Computed values

| compound | case | functional | remark | apparent activation barrier, referenced to the gas-phase reactant [eV] |
|---|---|---|---|---|
| reaction Ru(C2H5)Cp(CO)2* → Ru(C2H5)(CO)2* + (Cp)* on Ru(0001) precovered with 3.8 NH per nm² | periodic surface cell of 1.59 square nanometres | RPBE//rev-vdW-DF2 | DFT didn't follow the whole path | 0.93 |